DFT results

When model 2 of an O vacancy with added 2 H near the a-SiO2/a-InGaZnO4 interface (distance from interface 1 into the amorphous InGaZnO4: 6.6 Å) is calculated with DFT-r2SCAN (remark: one site in one model; a nearby site is lower; a lower state of another sort isn't counted; a lower structure may be missing; the passivant doesn't stay bonded at the defect; binding against interstitial H probably comes from the glass's unlike sites, not an attraction; includes a wider rearrangement of the stack; an unsure charge correction; not checked against measurements), the EB (bound if positive) relative to 2 separate interstitial H atoms at 5.0 Å in a-InGaZnO4, for EF = E_midgap(a-InGaZnO4) is 3.15 eV.